Calculated properties

r²SCAN+rVV10 gives a single Ti adatom at a triangular-microfacet step edge (B step) on the (111) face of Cu an adsorption energy difference between the foot of the step and the terrace (step minus terrace, negative if the step is favored) of -0.829 eV.